Calculated properties

Ge in P-3m1, substitutional chromium (Cr_Ge), 1 in every 36 substituted
functional: vdW-DF-cx
remark: doubtful: it includes the strain energy of another functional's geometry
energy of substitution: 2.22 eV

calcium magnesium copper silicide (Ca2MgCu4Si3) in P-4m2, antimony dopant on a silicon site (Sb_Si) (4-fold site), 1 in every 12 substituted
functional: GGA-PBEsol
energy of substitution: -0.39 eV

intermetallic Ir2ZnGa in Fm-3m, cadmium dopant on a gallium site (Cd_Ga), 1 in every 8 substituted
functional: PET-OMat-S (machine-learned potential)
energy of substitution: 1.86 eV

SnGe4Si in I-4m2, (100) surface, 4.1 Å slab, dangling bonds saturated with H
functional: GGA-PBEsol
valence band maximum below the vacuum level: 4.73 eV